First-principles data

crystal	case	method	remark	result
dissociation of CH₃CH₂CH₂* into CH₃CH₂CH* and H* on the Si-terminated TiSi(210) surface (lattice parameters b < c < a)	-	harmonic transition-state theory on rev-vdW-DF2	this method missed its lab check on barriers; the barrier may be too low, as DFT didn't follow the whole path	log10 of the forward rate constant in s⁻¹ (200 °C) 7.1; log10 of the forward rate constant in s⁻¹ (300 °C) 8.1; log10 of the forward rate constant in s⁻¹ (400 °C) 8.8; log10 of the backward rate constant in s⁻¹ (300 °C, per site at unit coverages) 5.1
gas-phase negative ion formation via e⁻ + NClBr → NCl + Br⁻	-	ωB97M-V//ωB97X-D3(BJ)	not checked against measurements	thermochemical threshold energy at 0 K -1.87 eV
Bi-substituted polar orthorhombic Hf₀.₅Zr₀.₅O₂ with Bi on 18.8% of cation sites and 4.69% of the O sites vacant to compensate it	σ = 0, Hf₁₃Zr₁₃Bi₆O₆₁ SQS (one configuration), homogeneous P reversal through Pbcm, O anions traversing the metal planes	r2SCAN+rVV10	-	volume per cation site (at the transition state) 34.38 Å³; computed band gap (at the transition state) 2.51 eV
gaseous MoCp(CO)	name: carbonyl(cyclopentadienyl)molybdenum	B2GP-PLYP-D3(BJ)//ωB97X-D3(BJ)	a ground state's spin is unsure; spin-contaminated	electronic energy of the sextet relative to the doublet 0.35 eV; electronic energy of the quartet relative to the doublet 0.45 eV